{"compound": "ordered In0.5Ga0.5S0.25Se0.75", "space_group": "Cm, No. 8", "method": "PBE+D3(BJ)", "cell volume per atom [Å³ per atom]": 25.9}
{"compound": "ordered InP0.5Sb0.5", "space_group": "R3m, No. 160", "method": "SevenNet-0 (machine-learned potential)", "cell volume per atom [Å³ per atom]": 31.4}